DFT results

formula & space group & case & functional & remark & result & measured \\
\hline
W$_3$GeSi$_5$(110) & I4mm & 6.8 Å thick & hybrid DFT (HSE06) & doubtful: it includes the strain energy of another functional's geometry & surface formation energy 2.50 J/m2 & - \\
SrAu2Zn2 & I4/mmm & - & DFT (r2SCAN) & - & unit-cell parameter a 4.260 Å; unit-cell edge length c 11.75 Å; ρ 9.535 g/cm^3; average nearest-neighbor distance 2.761 Å; separation of the closest pair of atoms 2.620 Å & - \\
InGaPSb & Cm & (010) surface, 8.5 Å film & DFT (r2SCAN) & - & electron affinity 3.85 eV & - \\
RhNiSi4 & R-3m & (11-20) surface, 3.9 Å film & DFT (r2SCAN) & - & average nearest-neighbor distance 2.325 Å; geometric slab thickness excluding atomic radii 2.216 Å; separation of the closest pair of atoms 2.266 Å & - \\
NbW$_2$C$_3$ & P$\bar{6}$m2 & substitutional nitrogen on the carbon site (next to 6 W), substitution level 1/12 & PET-MAD-S 1.6 (machine-learned potential) & - & substitutional energy -0.82 eV & - \\
Ti$_5$Ru & P6$_3$/mmc & - & DFT (PBEsol) & - & C$_{33}$ 206.9 GPa; C$_{44}$ 41.06 GPa; Voigt-Reuss-Hill Poisson ratio ν$_{VRH}$ 0.361; polycrystalline longitudinal elastic wave velocity v$_l$ 5.773 km s⁻¹; shear sound speed (polycrystalline) 2.693 km s⁻¹; θ$_D$ from the mean sound velocity 356.5 K & - \\
BaSn$_5$Te$_6$(010) & C2/m & 6.8 Å thick & rev-vdW-DF2 & - & workfunction 4.72 eV & - \\
Ca$_3$Cu$_3$Zn$_8$ & C2/m & neutral vacant zinc site (5-fold site), supercell size: 28 atoms & DFT (r2SCAN) & - & avg. 1NN radial relaxation around the defect (+ outward, − inward) 0.095 Å; max. displacement of host atoms 0.265 Å & - \\
NiAu2Zn & - & (110) film, about 8 Å thick, with Ag for the outermost Au & TM & - & density of states N(E) averaged over approximately E$_F$ ± 0.2 eV 0.502 states/eV per atom & - \\
Fe$_4$PtNi$_3$(11$\bar{2}$0) & R3m & 3.8 Å thick & DFT (r2SCAN) & - & workfunction 4.33 eV & - \\
SrZn$_3$Ga & I4mm & neutral vacant gallium site, supercell size: 25 atoms & WC & - & density of states N(E) averaged over approximately E$_F$ ± 0.4 eV 0.438 states/eV per atom & - \\
HfZrGe$_2$(010) & Pmc2$_1$ & 10.7 Å thick & DFT (PBEsol) & - & workfunction 3.84 eV & - \\
Co$_8$Cu & I4/mmm & neutral copper-on-cobalt antisite defect (next to 10 Co and 2 Cu), Cu-rich environment, 27 atoms per supercell & DFT (PBEsol) & - & defect formation energy 0.34 eV & - \\
Zr$_2$TiS$_3$Se$_3$ & R3 & - & CAM-B3LYP & - & median of the energy distribution of optical transitions 7.124 eV & - \\
Ti4C2SSe & P-6m2 & As substituting for S, 1 in 4 & DFT (r2SCAN) & - & substitutional energy 1.75 eV & - \\
CuInS$_2$(010) & Pna2$_1$ & 7.7 Å thick & DFT (r2SCAN) & - & electron affinity 4.26 eV & CuInS2 (chalcopyrite, I-42d): electron affinity 4.04 eV \\